Computed values

Task: estimate the r2SCAN result for scrutinyite-type tin(IV) oxide (under biaxial strain of +2.4% in the (001) plane, other dimensions fixed).
Answer: wavenumber of the lowest-lying optical phonon at the Brillouin zone centre (negative if imaginary) 140.9 1/cm, average electronic part of the relative permittivity 4.436 and n_avg (long-wavelength limit, mean over directions) 2.106
Experimentally, unstrained SnO2 (P42/mnm) has an electronic permittivity of 4.1 (approximate value) and a refractive index of 2.1.

Q: What does r2SCAN give for CaB2S4 (Cccm, #66)?
A: The wavenumber of the lowest-lying optical phonon at the Brillouin zone centre (negative if imaginary) is 87.87 1/cm, the average electronic part of the relative permittivity is 4.979 and the n_avg (long-wavelength limit, mean over directions) is 2.231.

Q: What does PBEsol give for CaSbN (P21/m, #11)?
A: The wavenumber of the lowest-lying optical phonon at the Brillouin zone centre (negative if imaginary) is 80.64 1/cm.

Q: What does PBEsol give for ScHfGa6 (P4/mmm, #123)?
A: The wavenumber of the lowest-lying optical phonon at the Brillouin zone centre (negative if imaginary) is 87.39 1/cm, the ab-plane electron-phonon resistivity at 300 K is 12.38 μΩ-cm, the phonon-limited resistivity along the c axis at 300 K is 11.45 μΩ-cm, the λ is 0.374 and the electron mean free path λ (300 K) is 11.36 nm.

Q: What does HSE06 give for Cd4Zn3S6Se (R3m, #160) (at 3 gigapascals)?
A: The wavenumber of the lowest-lying optical phonon at the Brillouin zone centre (negative if imaginary) is 23.87 1/cm.

Q: What does PET-OMAD-S (machine-learned potential) give for InGaTe (P3m1, #156)?
A: The wavenumber of the lowest-lying optical phonon at the Brillouin zone centre (negative if imaginary) is 71.91 1/cm.

Q: What does PET-OMAD-S (machine-learned potential) give for KAlSi (P63/mmc)?
A: The wavenumber of the lowest-lying optical phonon at the Brillouin zone centre (negative if imaginary) is 70.98 1/cm.

Q: What does r2SCAN give for Cs3RbAu2AsP (Pm) (on the lattice of Cs3KAu2AsP)?
A: The wavenumber of the lowest-lying optical phonon at the Brillouin zone centre (negative if imaginary) is 35.05 1/cm.

Task: estimate the HSE06 result for trilithium nitride (Pm-3m, #221).
Answer: wavenumber of the lowest-lying optical phonon at the Brillouin zone centre (negative if imaginary) 268.3 1/cm

Task: estimate the r2SCAN+D3(BJ) result for AgRhF4 (Cmmm).
Answer: wavenumber of the lowest-lying optical phonon at the Brillouin zone centre (negative if imaginary) -33.23 1/cm

Task: estimate the HSE06 result for B20 PtAl (+0.8% biaxial strain parallel to (111)).
Answer: wavenumber of the lowest-lying optical phonon at the Brillouin zone centre (negative if imaginary) 92.99 1/cm

Q: What does PBEsol+D3(BJ)+SOC give for HfTeCl2 (R3m, #160)?
A: The wavenumber of the lowest-lying optical phonon at the Brillouin zone centre (negative if imaginary) is 110.3 1/cm.

Q: What does PBEsol give for Nb4Se3S (P-6m2, #187) (at 10 gigapascals)?
A: The wavenumber of the lowest-lying optical phonon at the Brillouin zone centre (negative if imaginary) is 92.09 1/cm.

Q: What does LDA give for tin(II) selenide (Fmm2, #42) (at 1 gigapascals)?
A: The wavenumber of the lowest-lying optical phonon at the Brillouin zone centre (negative if imaginary) is 41.50 1/cm.

Task: estimate the r2SCAN result for YbNi4Cd (F-43m).
Answer: wavenumber of the lowest-lying optical phonon at the Brillouin zone centre (negative if imaginary) 126.0 1/cm

Task: estimate the PBEsol result for lithium indium disulfide (P3m1, #156).
Answer: wavenumber of the lowest-lying optical phonon at the Brillouin zone centre (negative if imaginary) 108.1 1/cm, average electronic part of the relative permittivity 5.932, n_avg (long-wavelength limit, mean over directions) 2.436 and extraordinary minus ordinary refractive index -0.361
In the lab, LiInS2 (Pna21) shows a refractive index of 2.1508 (single crystal, at 1400 nm, middle principal value, as-grown).

Task: estimate the PBEsol result for SrAl4S7 (C2/c, #15) (+1% uniaxial deformation along [010]).
Answer: wavenumber of the lowest-lying optical phonon at the Brillouin zone centre (negative if imaginary) 25.18 1/cm, average electronic part of the relative permittivity 4.630 and n_avg (long-wavelength limit, mean over directions) 2.152

Task: estimate the HSE06+D3(BJ) result for Nb2SnSe6 (P-3m1, #164).
Answer: wavenumber of the lowest-lying optical phonon at the Brillouin zone centre (negative if imaginary) 28.82 1/cm

Task: estimate the r2SCAN+D4 result for α-elemental boron (-2.4% biaxial strain parallel to (0001)).
Answer: wavenumber of the lowest-lying optical phonon at the Brillouin zone centre (negative if imaginary) 496.3 1/cm, average electronic part of the relative permittivity 9.130 and n_avg (long-wavelength limit, mean over directions) 3.022
In the lab, unstrained B (beta-rhombohedral, R-3m) shows an electronic permittivity of 8.4 (polycrystal, short-wavelength side of the 21 um absorption band). In the lab, unstrained B (β-rhombohedral, R-3m) shows a refractive index of 3.3 (at 500 nm).

Task: estimate the HSE06 result for scheelite calcium wolframate ([110], [001] shear strain component = +3.38%).
Answer: wavenumber of the lowest-lying optical phonon at the Brillouin zone centre (negative if imaginary) 83.72 1/cm

Q: What does vdW-DF2 give for Pd3In (Pm-3m, #221)?
A: The wavenumber of the lowest-lying optical phonon at the Brillouin zone centre (negative if imaginary) is 93.94 1/cm.

Q: What does PBEsol give for geikielite (MgTiO3) (R-3) (+2% biaxial strain in the (11-20) plane)?
A: The wavenumber of the lowest-lying optical phonon at the Brillouin zone centre (negative if imaginary) is 210.1 1/cm, the average electronic part of the relative permittivity is 4.735 and the n_avg (long-wavelength limit, mean over directions) is 2.176.
Experiment gives unstrained MgTiO3 (geikielite (hexagonal), R-3) a refractive index of 2.19 (mean index).

Q: What does Stillinger-Weber (force field) give for Zn5SeTe4 (R3m)?
A: The wavenumber of the lowest-lying optical phonon at the Brillouin zone centre (negative if imaginary) is 36.15 1/cm.

Q: What does r2SCAN give for Ca2InGaN2 (P4mm, #99) (at 9 gigapascals)?
A: The wavenumber of the lowest-lying optical phonon at the Brillouin zone centre (negative if imaginary) is 120.5 1/cm.